| compound | system | functional | remark | result |
|---|---|---|---|---|
| gaseous La(NH2)(OEt)2 | name: amidodiethoxolanthanum | B2GP-PLYP-D3(BJ)//ωB97X-D3(BJ) | not checked against measurements | vertical ionization energy 8.32 eV; adiabatic ionization energy 7.40 eV; vertical electron affinity 0.28 eV; adiabatic electron affinity 0.39 eV; anion vertical detachment energy 0.50 eV |
| gaseous Cr(CO)4(PF3) | name: tetracarbonyl(trifluorophosphine)chromium | ωB97M-V//ωB97X-D3(BJ) | not checked against measurements | vertical ionization energy 8.12 eV; vertical electron affinity 1.79 eV; adiabatic electron affinity 2.15 eV; anion vertical detachment energy 2.53 eV |
| gaseous P(NH2)(NHtBu)2 | name: aminobis(tert-butylamino)phosphine | ωB97M-V//ωB97X-D3(BJ) | not checked against measurements | vertical ionization energy 7.89 eV; adiabatic ionization energy 6.84 eV |
| gaseous Pd(MeCp)(allyl) | name: (allyl)(methylcyclopentadienyl)palladium | B2GP-PLYP-D3(BJ)//ωB97X-D3(BJ) | not checked against measurements | vertical ionization energy 7.00 eV; adiabatic ionization energy 6.67 eV; adiabatic electron affinity (the anion is rearranged) 0.25 eV; anion vertical detachment energy (the anion is rearranged) 0.81 eV |
| gaseous W(CO)5(PMe3) | name: pentacarbonyl(trimethylphosphine)tungsten | PBE0-D3(BJ)//ωB97X-D3(BJ) | not checked against measurements | vertical ionization energy 7.66 eV; adiabatic ionization energy 7.52 eV |
| gaseous TePh2 | name: diphenyltellurium | ωB97M-V//ωB97X-D3(BJ) | not checked against measurements | vertical ionization energy 7.43 eV; adiabatic ionization energy 7.33 eV |
| gaseous YH(NMe2)2 | name: bis(dimethylamido)hydridoyttrium | r2SCAN-D4//ωB97X-D3(BJ) | not checked against measurements | vertical ionization energy 7.12 eV; adiabatic ionization energy 6.93 eV; vertical electron affinity 0.35 eV; adiabatic electron affinity 0.55 eV; anion vertical detachment energy 0.72 eV |
| gaseous Al(allyl)3 | name: tris(allyl)aluminium | CCSD(T)//ωB97X-D3(BJ) | not checked against measurements | vertical ionization energy 8.35 eV; adiabatic ionization energy (the cation is rearranged) 7.77 eV; adiabatic electron affinity (the anion is rearranged) 0.30 eV; anion vertical detachment energy (the anion is rearranged) 1.27 eV |